{"formula": "Pb3S2I2", "case": "(110) film, about 12 Å thick (on the ordered crystal's own axes), with Sn for the outermost Pb", "xc": "HSEsol", "calculated band gap [eV]": 2.42}
{"formula": "Sc5Co2", "sg": "C2/c, #15", "case": "(001) surface, 15.8 Å film", "xc": "DFT-PBEsol", "vacuum work function [eV]": 3.46}
{"formula": "CsKNa2SeTe", "sg": "P4mm, #99", "xc": "DFT (r2SCAN)", "atomic volume [A^3/atom]": 34.7}
{"formula": "Ge4Sn3Si3C6", "sg": "Cm, #8", "xc": "DFT (r2SCAN)", "D_calc [g cm⁻³]": 5.446, "mean distance to the closest neighbouring atom [angstrom]": 1.901, "lattice parameter a [angstrom]": 9.954, "b-axis length [angstrom]": 6.917, "c [angstrom]": 8.605, "β (conventional cell) [°]": 124.3}
{"formula": "SnGeSi", "sg": "Imma", "case": "(010) surface, 6.3 Å film, hydrogen-capped", "xc": "DFT-PBEsol", "ionization potential [eV]": 4.07}
{"formula": "Au8Ag3Al2", "sg": "Cmmm", "case": "Sn substituting for Al, 1 in 4", "xc": "DFT (r2SCAN)", "lattice parameter a [angstrom]": 7.740, "b-axis length [angstrom]": 15.56, "c [angstrom]": 4.107, "average of the 8 shortest interatomic distances from the doping site [angstrom]": 2.753, "change in average atomic volume [%]": 3.460}
{"formula": "La2Pd4As3P", "sg": "P-4m2, #115", "case": "point defect Au_{Pd} (site 1 of 3), 1 in 16", "xc": "PET-MAD-S 1.6 (machine-learned potential)", "substitutional energy [eV]": 0.79}
{"formula": "In3AsS2", "sg": "Immm, #71", "case": "(010) surface, 11.1 Å film", "xc": "DFT (r2SCAN)", "vacuum work function [eV]": 3.90}